{"compound": "cubic AgY₂Mg", "space_group": "Fm3̄m, #225", "method": "PET-OMat-S (machine-learned potential)", "lowest zone-center optical phonon frequency (negative if imaginary) [cm-1]": 71.11}